DFT results

melt-quenched amorphous InGaZnO4 (quench rate 270 K/ps), O atom (bonded to 3 In and 1 Ga; 2.65 Å from the defect) at an O vacancy with one H 3.0 Å away (charge -1; as H on metal; the missing O was bonded to 1 In, 1 Ga and 1 Zn; the metals nearest to the vacant site are Zn at 1.6 Å, In at 2.0 Å, Ga at 2.5 Å, Zn at 3.1 Å and Zn at 3.5 Å) / LAK on r²SCAN geometries (remark: such values missed their lab check; a learned potential made the glass; it may ionize in a larger cell; metals trap two of the electrons, and in HSE06 such forms are almost never as stable as charge +1; includes a lasting rearrangement of the glass) / electric quadrupole coupling constant C_Q of the O-17 nucleus: -2.83 MHz
α-quartz SiO2(10-10) with 7.6 vicinal silanols per nm², ordered monolayer of the aminosilane C10H17NSi (O-H* + R-SiMe2(NMe2) → O-SiMe2R* + HNMe2, R = phenyl), 2.55 molecules per nm², 2 per cell / BEEF-vdW on rev-vdW-DF2 geometries (remark: not checked against measurements) / reaction energy per molecule relative to the uncoated surface and gas-phase molecules (negative = favorable): -0.67 eV